DFT results

BeAl2O4 (space group P63mc), compare: structure; BEEF-vdW against the same structure; BEEF-vdW energy relative to the lower-energy structure reported in its trial: 30 meV/atom